Simulation summary

- Ga3P2As in P3m1, neutral As-on-Ga antisite (site 4 of 6), 48-atom cell, from the pure elements: r²SCAN defect formation energy 2.54 eV